DFT results

Task: estimate the r2SCAN+rVV10 result for TiBr4 adsorbed on a full inhibitor layer of butanethiol (bound by BuSH → C4H9S* + ½ H2; 6.1 per nm²), less one molecule per cell, on clean Cu(111) (1.48 nm² cell).
Answer: closest approach of the molecule's Br to any inhibitor H atom 2.99 Å, vertical position of the precursor's Ti atom relative to the topmost non-hydrogen atom of the unperturbed layer, positive above 1.6 Å and Bader net charge of the adsorbate -0.35 e